Calculated properties

| formula | system | functional | remark | result |
|---|---|---|---|---|
| B on Si's site near the interface of pseudomorphic Si0.75Ge0.25 on Si(001) | 3.4 angstroms inside the silicon from interface 1 | DFT-HSE06 | one site in one model; shallow levels aren't counted | lowest-energy charge state over the entire Si0.75Ge0.25 bandgap -1 e |
| reaction H2* → 2 H* on Al-terminated Al3Ta(110) precovered with 3.6 N(CH3)2 per nm² | lateral cell area: 1.4 nm² | rev-vdW-DF2 | not checked against measurements | surface reaction energy ΔE, each adsorbate in its own cell -0.57 eV |
| OH⁻ attack on a MoO2(OH)-OMoO2OH cluster representing MoO3 with Mo–O bond rupture in aqueous medium | 1 M etchant, +4 explicit H2O, hydrolytic cleavage | r2SCAN-D4/SMD//B3LYP-D4 | this method missed its lab check; the metal has fewer neighbors than in many solids, so may react far more easily than its film; the metal may hold too few waters; ωB97M-V's barriers on metals are below measured ones; forms with a further bridge, which can be much lower, were left out | ΔG‡ at 25 °C (maximum rise in G from the reactants or any prior minimum) 48.8 kJ mol⁻¹; log10 of the per-bond transition state theory rate in s⁻¹ at 25 °C in 1 M etchant 4.3 |
| InGaZnO4 in a low-density amorphous state at 5.24 g/cm³ | O atom (bonded to 1 In, 1 Ga and 1 Zn; 2.32 Å from the defect) at interstitial H (charge +1; as a hydroxyl; nearest metals Zn at 2.5 Å, Zn at 2.6 Å, Ga at 3.3 Å, Zn at 3.4 Å and In at 3.4 Å) | LAK on r2SCAN geometries | such values missed their lab check; a learned potential made the glass; includes a lasting rearrangement of the glass | nuclear quadrupole coupling constant C_Q of ¹⁷O 2.21 MHz |